Simulation summary

tetragonal RbK4Br5 in No. 139 / r2SCAN+rVV10 / mean Bader basin volume (Rb) 27.9 Å³ / mean Bader basin volume (K) 22.4 Å³ / mean Bader basin volume (Br) 48.5 Å³
tetragonal NaAuF4 in No. 140 / DFT-r2SCAN / mean Bader basin volume (Na) 8.3 Å³ / mean Bader basin volume (Au) 16.8 Å³ / mean Bader basin volume (F) 14.1 Å³
monoclinic NaPbB5O9 in No. 14 / DFT-r2SCAN / mean Bader basin volume (Na) 8.8 Å³ / mean Bader basin volume (Pb) 23.6 Å³ / mean Bader basin volume (B) 1.4 Å³ / mean Bader basin volume (O) 15.1 Å³
monoclinic CaCu2GaF8 in No. 12 / r2SCAN+U / mean Bader basin volume (Ca) 12.0 Å³ / mean Bader basin volume (Cu) 10.9 Å³ / mean Bader basin volume (Ga) 6.5 Å³ / mean Bader basin volume (F) 14.1 Å³